Simulation summary

| formula | system | method | remark | zero-point energy correction to the forward activation energy [eV] |
|---|---|---|---|---|
| reaction Ni(dmap)2* + H* → Ni(dmap)* + Hdmap* on Ni/Si-terminated NiSi(111) | Hdmap: 1-dimethylamino-2-propanol, dmap: 1-dimethylamino-2-propoxide | rev-vdW-DF2 | the saddle is only one stage's, and another may be higher; the barrier may be far too high, as the path may not begin at the reactant's lowest pose; DFT didn't follow the whole path | -0.07 |